DFT (r2SCAN) gives the (100) surface of PrPt2 (Fd-3m) a surface energy of 1.42 J/m2. DFT (r2SCAN) gives the (110) surface of Al4CuInS8 (F-43m) a surface energy of 0.56 J/m2. DFT (r2SCAN) gives the (111) surface of Si24Ta11W (C2) a surface energy of 2.07 J/m2. DFT (r2SCAN) predicts that the (111) surface of Si4W3Zr2 (Pnma) has a surface energy of 2.09 J/m2. RPBE predicts that the (001) surface of FeCo2 (P4/mmm) has a surface energy of 2.16 J/m2. r²SCAN+rVV10 gives the (11-20) surface of MgAlON (R3m) a surface energy of 2.09 J/m2. DFT (r2SCAN) gives the (31-42) surface of PtTa11N12 (R32) a surface energy of 2.38 J/m2. DFT (r2SCAN) gives the (110) surface of Nb6RhPd (Pm-3) a surface energy of 2.68 J/m2.